Calculated properties

According to PBE, Li4SiCO6 [C2, no. 5] has a formation energy of -2.03 eV per atom.
At the CHGNet 0.3.0+D3(BJ) (machine-learned potential) level, TiF2Cl2 [Cmmm] (+1% biaxial strain in the (010) plane, other dimensions held) shows a total energy per atom referenced to zero strain of 1.690 meV/atom and a mean in-plane stress (negative in compression) of 1.128 GPa.
According to rev-vdW-DF2, a sheet of HfS2 has a theoretical direct band gap of 2.135 eV.
According to PBEsol, ZrS2 [Pca2_1, no. 29] has a volume of 19.4 Å³ per atom.